Simulation summary

GGA-PBEsol run on otherwise H-covered Si(001)-2×1, band of the symmetric B-Cl stretch of Cl bonded to B (mixed with the motion of the slab's own bonds; Si-B stretch of B bonded to two Cl and Si; one mode per cell) at the reacting site after the step BCl3(g) → BCl2* + Cl* (at the two atoms of one dimer (bare Si and bare Si)), 2.4 nm² cell (remark: not checked against measurements; the product may have lower forms) finished: infrared band strength per cell for out-of-plane polarisation = 1.1 km/mol
rev-vdW-DF2 run on α-cristobalite SiO2(101) with 4.9 single silanols per nm², band of the Si-O stretch of OH bonded to Si (mixed with the motion of the slab's own bonds; the lower in wavenumber of 2 such; one mode per cell) at the reacting site after the step O-H* + SiPh(OMe)3 → O-SiPh(OMe)2* + MeOH, 1.6 nm² cell (remark: not checked against measurements; the product may have lower forms) finished: infrared band strength per cell for out-of-plane polarisation = 32 km/mol